Calculated properties

Calculations on adsorbed HCOOH on chd-precovered (1.9 nm⁻²) Ru(0001) (1.59 nm² cell, chd: 1,3-cyclohexadiene) with rev-vdW-DF2 yield a net Bader charge of the adsorbate of -0.13 e, an adsorption-induced work function change of 0.10 eV and a highest adsorbate normal-mode frequency (harmonic approximation) of 2972 cm⁻¹.
Calculations on adsorbed SiH$_3$N(CH$_3$)$_2$ splitting into adsorbed N(CH$_3$)$_2$ and adsorbed SiH$_3$ on the Si-terminated (111) facet of NiSi$_2$, precovered with 5.2 CH$_2$CHCH$_2$ nm⁻² (1.15 nm² cell) with harmonic transition-state theory on r²SCAN+rVV10//rev-vdW-DF2 (remark: the same calculation in rev-vdW-DF2 missed its lab check on clean surfaces' barriers; the layer has a lower arrangement that the search missed; the barrier may be too high, as the path starts above the reactants' lowest state; the surface itself rearranges; the search may have missed a lower arrangement of the layer; the path may rise further; only an estimate, as no saddle converged; may be too fast, as any rise to the separated fragments isn't counted) yield a log10(s$_r$) at 300 °C, with s$_r$ the reactive sticking coefficient without blocking by the layer of -24.4.
Calculations on an O atom (bonded to 1 In, 1 Ga and 2 Zn; to 1 In, 1 Ga and 1 Zn without the defect; 3.41 Å from the defect) at an O vacancy (charge 0; the missing O was bonded to 1 In, 1 Ga and 2 Zn; nearest metals In at 1.6 Å, Ga at 1.9 Å, Zn at 2.1 Å, Zn at 2.1 Å and Zn at 3.5 Å) in amorphous oxide with a metal composition of In:Ga:Zn = 1:3:6 with HSE06 on r²SCAN geometries (remark: such values missed their lab check; a learned potential made the glass) yield a ¹⁷O quadrupolar coupling constant C_Q of 3.73 MHz.
Calculations on the dissociation of adsorbed Ir(CH$_2$CHCH$_2$)(CO)$_3$ to adsorbed Ir(CH$_2$CHCH$_2$)(CO)$_2$ and CO on the Ir(111) surface with CH$_2$CHCH$_2$ preadsorbed at a coverage of 3.1 nm⁻² (1.61 nm² cell) with r²SCAN+rVV10//rev-vdW-DF2 (remark: the same calculation in rev-vdW-DF2 missed its lab check on clean surfaces' barriers) yield a saddle-point energy with respect to the gaseous reactant of -3.60 eV.
Calculations on a (10$\bar{1}$0)-oriented Al$_3$Ni$_2$ surface (space group P$\bar{3}$m1, #164) (D513 structure, 17.3 Å slab, relaxed in the 1×1 cell, cut between atomic planes 1.16 Å apart, with Al outermost on one side and Ni and Al on the other, on the side cut with Ni and Al outermost, for the outermost Ni atom) with r²SCAN yield an outward displacement from the ideal bulk position of -0.15 Å, a displacement parallel to the surface from the ideal bulk site of 0.02 Å, a QTAIM atomic charge of -1.94 e and a closest Ni-Al contact of 2.3 Å.
Calculations on an O atom (bonded to 3 In at 2.09 to 2.21 Å) in amorphous In$_2$O$_3$ (a-In$_2$O$_3$) (defect-free, quenched sample 5) with HSE06 on r²SCAN geometries (remark: such values missed their lab check; a learned potential made the glass) yield a ¹⁷O quadrupolar coupling constant C_Q of 3.69 MHz.
With optB86b-vdW, we obtain for the AbBcBbA BcCaCcB → AbBcBbA CaAbAaC interlayer slide in parallel bilayer WSi$_2$N$_4$ (at -2% biaxial strain, sites lettered from the bottom, anions in capitals) (remark: not checked against measurements) an in-plane lattice constant held at that of the equally strained single layer of 2.850 Å, a change in the electrostatic potential rise from the vacuum below to the vacuum above of -222.7 mV, an out-of-plane 2D switchable polarisation (magnitude of ΔP$_z$/2) of 0.986 pC/m, a maximum lateral force per unit area during interlayer sliding of 432 MPa, a 2D elastic stiffness constant C$_{11}$ of the monolayer of 629.1 N/m and a 2D elastic stiffness constant C$_{12}$ of the monolayer of 195.0 N/m.
With HSE06 ΔSCF on r²SCAN geometries, we obtain for a metal with a share of the trapped electrons at an O vacancy holding one H (charge -1; with two electrons trapped on metals) in amorphous In-Ga oxide (In:Ga = 1:5) (remark: not checked against measurements; a learned potential made the glass; some sites may ionize in a larger cell; some sites aren't minima in HSE06; some sites include a lasting rearrangement of the glass; most sites are probably less stable than at charge +1) a 1σ spread of the Ga 2p core-level binding-energy shift over 42 sites where that atom is Ga of 0.32 eV.
With rev-vdW-DF2, we obtain for the transition state for Cl diffusion into Cu(100) (1.7 Cl atoms/nm², between its most stable site on the surface and that 2.15 to 4.3 Å deep) (remark: the saddle leads to a state with a displaced host atom) a height of Cl relative to the top atomic plane of the clean surface of -3.39 Å, a nearest Cl–Cu separation of 2.17 Å and a Bader charge on Cl of -0.60 e.
Calculations on Cl$_{\mathrm{i}}$ diffusion in AlCV$_2$ (space group P6$_3$/mmc, #194) with RPBE on rescaled r²SCAN geometries (remark: not checked against measurements) yield a diffusion barrier in the (001) plane without zero-point correction of 1.68 eV and a ZPE-corrected (001) in-plane migration barrier (ZPE from r2SCAN) of 1.67 eV.
Calculations on an O atom (bonded to 3 In; 3.87 Å from the defect) at an O vacancy holding two H (charge +2; as one H on metal and a hydroxyl; the missing O was bonded to 2 In and 2 Zn; nearest metals Zn at 1.9 Å, In at 2.1 Å, Zn at 2.6 Å, In at 3.0 Å and In at 3.6 Å) in amorphous In-Zn oxide (In:Zn = 1:1) with HSE06 on r²SCAN geometries (remark: such values missed their lab check; a learned potential made the glass) yield a ¹⁷O quadrupolar coupling constant C_Q of 3.97 MHz.
With HSE06, we obtain for Ge on Si's site near the interface of SiO2 on Si0.75Ge0.25(001) strained to Si (5.5 Å into the amorphous SiO2 from interface 2, at a site bonded to 4 O) (remark: one site in one model) a net spin moment of the cell at charge 0 of 0.00 Bohr magnetons, a shortest bond length of the Ge atom, to O, charge state 0 of 1.719 Å and an atomic charge of Ge in the intrinsic atomic orbital basis, charge state 0 of 1.74 e.
Calculations on the fourth transition state in the aqueous cleavage of the Si-N bond of Si(OSiH3)(NH2)2-NHSiH3 (a cluster model of silicon oxynitride) by HF2⁻ with NH4⁺ (3 further explicit waters, etchant at 1 mol/L, its parts already together, associative path; at this point: 2 H transfers) with ωB97M-V/SMD//B3LYP-D4 yield a Wiberg bond index (WBI) for the Si-N bond to the departing group of 0.45, a charge of the central Si in Knizia's intrinsic atomic orbital scheme of 1.84 e and an intrinsic atomic orbital (IAO) charge of the departing nitrogen of -0.94 e.
Calculations on one aluminum atom on an unsupported, defect-free monolayer of 1H-MoTe$_2$ with rev-vdW-DF2 on r²SCAN+rVV10 geometries (remark: the same calculation in r2SCAN+rVV10 missed its lab check; at its deepest site the atom has taken the place of one Mo, which it pushed off) yield an E$_b$ at the lowest-energy site, relative to the free atom (positive = bound) of 1.57 eV.
With PBEsol on HSE06 geometries, we obtain for a pair made of O-site F and La-site Sr in A-La$_2$O$_3$ (charge +1, spin 1/2, on the O site with 6 La at a mean 2.73 Å, about C1 symmetry, nucleus: O with 3 La at 2.34 to 2.49 Å and 1 Sr at 2.43 Å, 3.06 Å from the atom with the most spin) (remark: a lower, rearranged state exists) a ¹⁷O Fermi contact term of -4.42 MHz, an anisotropic part b of the ¹⁷O hyperfine interaction (A∥ = a$_{iso}$ + 2b) of -14.4 MHz, an eQV_zz/h at the ¹⁷O nucleus of -2.07 MHz and a net spin within the atom's Voronoi cell of 0.096 electrons.
Calculations on a pair made of Si-site Al and Si-site B in N$_2$OSi$_2$ (space group Cmc2$_1$, #36) (charge 0, spin 1, about C1 symmetry) with DD-PBE0 on HSE06 geometries yield a sum of Al atomic spin populations of 0.00 electrons, a sum of B atomic spin populations of -0.02 electrons, a sum of N atomic spin populations of 1.89 electrons, a sum of O atomic spin populations of 0.13 electrons and a sum of Si atomic spin populations of 0.00 electrons.
With r²SCAN+rVV10 on rev-vdW-DF2 geometries, we obtain for an ordered monolayer of the thiol C7H8S (R-SH → RS* + H*, R = benzyl, H* on a surface anion) on wurtzite ZnO, clean (10$\bar{1}$0) surface (3.98 molecules per nm², 2 per cell) (remark: this kind of calculation missed its lab check; such changes were mostly too negative) a coating-induced work function change Δφ from the vacuum level shift under flat-band conditions of -0.53 eV.
Calculations on the reaction AlI$_3$* + CuI* → AlI$_4$* + Cu* on Al/Cu-terminated η2-CuAl(001) (axes b < c < a) with rev-vdW-DF2 (remark: this method puts whole depositions too far uphill) yield a reaction energy with each species adsorbed separately of 0.39 eV.
With harmonic transition-state theory on optB88-vdW//rev-vdW-DF2, we obtain for the reaction Mo(C6H6)2* + O* → Mo(C6H6)* + cyclo[CH(O)CHCHCHCHCH]* on Mo(111) (remark: the same calculation in rev-vdW-DF2 missed its lab check on barriers; the path may rise further; only an estimate, as no saddle converged) a log10(k$_f$/s⁻¹) at 200 °C, per site at unit coverages of 4.1, a log10(k$_f$/s⁻¹) at 300 °C, per site at unit coverages of 5.6, a log10(k$_f$/s⁻¹) at 400 °C, per site at unit coverages of 6.6 and a log10 of the backward rate constant in site⁻¹ s⁻¹ at 300 °C and unit coverages of -19.0.
Calculations on gaseous FeCpEt(CO)2⁻ (doublet, anion of: dicarbonyl(cyclopentadienyl)(ethyl)iron) with ωB97X-D3(BJ) yield a minimum Fe–C distance between central atom and ligand of 1.752 Å, a longest center-to-ligand Fe–C distance of 2.347 Å, a C-Fe-C bond angle (min.) of 88 °, a largest C–Fe–C bond angle of 96 °, a minimum carbon–iron–cyclopentadienyl angle of 122 ° and a θ$_{max}$(C–Fe–Cp) of 126 °.
Calculations on the etch step (*O)2SiF2 + HF(g) + HF(g) → (*O)SiF3 + *OH + HF(g) (HF breaking the Si-O back bond, with a second HF as the proton's relay; once the site has reacted with 1 HF) on amorphous SiO2 with 1.4 free OH per nm² (at the Si that starts bonded to F at 1.58, F at 1.58, O at 1.59 and O at 1.61 Å, whose 1.59 Å bond breaks, 1.45 nm² cell) with r²SCAN+rVV10 (remark: this method missed its lab check on barriers; one patch of a glass that a learned potential made; one site of one small amorphous model; other bonds change too; the surface is metastable, as it has a lower form) yield a ΔE‡ relative to the adsorbed reactants of 1.17 eV and a ΔE$_{TS}$ vs. isolated reactants of 0.13 eV.
With r²SCAN+rVV10 on r²SCAN geometries, we obtain for the recoil ejection of SiBr from the surface of initially clean asymmetric-dimer Si(100)-p(2×2) with Br added to a coverage of 3.4 × 10¹⁴ atoms/cm² (kick along the outward normal to the group SiBr as a whole, which has 3 Si-Si bonds to the surface and whose Si lies 2.08 Å below the highest atom, 1.18 nm² cell at 0 K) (remark: the same calculation in r2SCAN missed its lab check on differences between elements' cohesive energies) an unrelaxed removal energy of neutral SiBr (all atoms fixed) of 6.38 eV.
With RPBE//rev-vdW-DF2, we obtain for the reaction W(cyclo[CCHCHCHCHCH])* → W* + cyclo[CCHCHCHCHCH]* on Si-terminated tetragonal WSi2(112) precovered with 14.5 Si per nm² (1.24 nm² cell) (remark: the search may have missed a lower arrangement of the layer; the clean surface's value is doubtful) a TS energy shift, covered minus clean surface, gas-referenced of 0.00 eV.
With RPBE//rev-vdW-DF2, we obtain for CH3CCHC(CH3)O adsorbed on Al/Cu-terminated θ-CuAl2(101) (remark: the same calculation in rev-vdW-DF2 missed its lab check; the surface itself rearranges) a reaction energy to form it from the gases CH$_4$, H$_2$O and H$_2$ of 6.42 eV.